CdZn2HgSeTe3 (Cm, No. 8) by LDA (remark: doubtful: it includes the strain energy of another functional's geometry) => formation energy referenced to the R3m phases of CdHg3SeTe3 and CdZn3SeTe3 4.682 meV/atom